According to r2SCAN+rVV10 on rev-vdW-DF2 geometries, an ordered monolayer of the carboxylic acid C13H23F3O2 (R-COOH → RCOO* + ½ H2, R = 12,12,12-trifluorododecyl) on bare (111)-oriented nickel surface (1-molecule cell, 3.21 molecules/nm²) (remark: not checked against measurements; uncertain by about 0.2 μB) has a change in the ferromagnetic slab's spin moment on coating of 0.2 μB per molecule. According to r2SCAN+rVV10 on rev-vdW-DF2 geometries, an ordered monolayer of the carboxylic acid C7HF5O2 (R-COOH → RCOO* + ½ H2, R = pentafluorophenyl) on bare (0001)-oriented cobalt surface (2-molecule cell, 3.17 molecules/nm²) (remark: not checked against measurements; uncertain by about 0.2 μB) has a change in the ferromagnetic slab's spin moment on coating of 0.2 μB per molecule.